Calculated properties

Within DFT (LDA), the (100) surface of ZnTiO3 [P-1] (9.9 Å film) is found to have a surface energy σ of 0.60 J/m².
Within PET-MAD-S 1.6 (machine-learned potential), a (110)-oriented surface of La2NSeF [C2/m] (film thickness 7.6 Å) (remark: doubtful: the cells may differ in a second way, such as a distortion that only some of them made, so their differences needn't come from the stated change) is found to have a surface energy σ of 1.13 J/m².